Within r2SCAN, SrPd3Si in P4/nmm is found to have a Pd 4d orbital occupancy per atom of 9.4, an E<sub>F</sub>-referenced center of mass of the occupied Pd 4d partial DOS of -3.02 eV, a Si 3p orbital occupancy per atom of 3.0 and an E<sub>F</sub>-referenced center of mass of the occupied Si 3p partial DOS of -3.29 eV. ordered Cs<sub>0.5</sub>K<sub>1.5</sub>AgSb in Pm, #6 was studied in r²SCAN+rVV10 shifted to the HSE06 gap, where its refractive index extrapolated to infinite wavelength equals 2.64, its electronic part of the relative permittivity (ε<sub>el</sub>) equals 6.97, its RI at 589 nm equals 3.49, its Δn(λ → ∞) equals 0.445, its Δn(589 nm) equals 1.029 and its threshold energy for direct absorption of 1 per micrometer equals 2.02 eV. Within r2SCAN, Ir<sub>2</sub>Se<sub>3</sub> in R-3c, #167 is found to have a DOS effective mass m<sub>d</sub>* of the conduction band of 2.0 m₀, an effective DOS N<sub>c</sub> (T = 300 K) of 7.3e+19 cm^-3, an energy separation between the two lowest conduction bands of 0.24 eV, a m<sub>h</sub>* of 0.65 m₀, a m<sub>h</sub>* (DOS) of 0.90 m₀ and an effective density of states for holes at room temperature of 2.1e+19 cm^-3. Within r2SCAN, Rb<sub>3</sub>AmV<sub>2</sub>O<sub>8</sub> in P-3m1, #164 is found to have a DOS effective mass m<sub>d</sub>* of the conduction band of 8.4 m₀, an effective DOS N<sub>c</sub> (T = 300 K) of 6.1e+20 cm^-3, a separation between the lowest conduction band and the next one of the same spin of 1.02 eV, a spin splitting between the conduction band edges of 1.22 eV, a m<sub>h</sub>* of 6.7 m₀ and a m<sub>h</sub>* (DOS) of 13 m₀. Within r2SCAN, Ga<sub>3</sub>Ge in Fm-3m, #225 is found to have a calculated band-gap energy of 0.00 eV. Within r2SCAN, BaIr4In12 in Im-3m (remark: metallic, and in good metals electrons carry most of the heat) is found to have a B/G ratio of 2.60, a longitudinal sound velocity of 3.71 km s⁻¹, a transverse acoustic velocity of 1.87 km s⁻¹, a mean acoustic wave velocity of 2.10 km s⁻¹, a Debye temperature θ<sub>D</sub> of 197 K and a minimum lattice thermal conductivity κ<sub>min</sub> of 0.41 W/m-K. Cs<sub>2</sub>Mn<sub>3</sub>CrF<sub>12</sub> in R-3m, #166 was studied in r²SCAN+U, where its saturation magnetization equals 0.67 T and its spin polarisation at the Fermi level equals 100 %. C<sub>12</sub>H<sub>14</sub>O<sub>4</sub>S in P2<sub>1</sub>, #4 was studied in r²SCAN+rVV10, where its E above hull equals 202 meV/atom, its energy of cohesion equals 4.78 eV per atom and its ρ<sub>calc</sub> equals 1.47 g/cm^3. CaFe<sub>3</sub>Si<sub>2</sub> in P6/mmm, #191 was studied in r2SCAN, where its absorption cross section per unit volume of a small sphere in water from 400 to 700 nm equals 18 μm²/μm³ and its absorption cross section per unit volume of a small sphere in water from 700 to 1350 nm equals 5.1 μm²/μm³. Within r2SCAN, ScFeRuP<sub>2</sub> in I-4m2, #119 is found to have an EFG tensor eigenvalue V<sub>zz</sub> for Ru of 1.68 ×10²¹ V/m², an EFG asymmetry parameter η at the Ru site of 0.00, an unsigned quadrupole coupling constant (QCC) of Ru of 18.7 MHz, a position of the highest-frequency peak in the ruthenium NQR spectrum of 5.62 MHz, an EFG tensor eigenvalue V<sub>zz</sub> for P of 3.47 ×10²¹ V/m² and an EFG asymmetry parameter η at the P site of 0.21. C12H17NO3 in P-1 was studied in r²SCAN+rVV10 shifted to the HSE06 gap, where its refractive index extrapolated to infinite wavelength equals 1.66, its electronic part of the relative permittivity (ε<sub>el</sub>) equals 2.74, its RI at 589 nm equals 1.68, its Δn(λ → ∞) equals 0.224, its Δn(589 nm) equals 0.250 and its reciprocal dispersive power equals 32. Within r2SCAN, HfZr<sub>4</sub>C<sub>4</sub> in I4/m, #87 is found to have a Hf 5d orbital occupancy per atom of 2.7, a Zr 4d orbital occupancy per atom of 2.8, a C 2p orbital occupancy per atom of 3.3 and an E<sub>F</sub>-referenced center of mass of the occupied C 2p partial DOS of -2.93 eV.